Calculated properties

Q: What does a mean-field microkinetic model on RPBE//rev-vdW-DF2 (worse than guessing on published processes) give for the Rh(hfac)(CO)2/O2 thermal ALD process for Rh on Rh(100) (doses: 10 Pa for 2 s then 100 Pa for 10 s, with 5 s purges, hfac: hexafluoroacetylacetonate) (remark: this model missed its lab check; depends on steps whose barriers are unknown; the model has no sink for the precursor's carbon, so any that stays limits growth; saturation is unsure, as dense layers rebuild the surface; etching; that may be false, as this functional puts deposition too far uphill; the outcome rests on a by-product's vapour pressure, which is very unsure; etching may be this functional's error)?
A: The net Rh growth per cycle (400 °C) is -2.2 atoms/nm².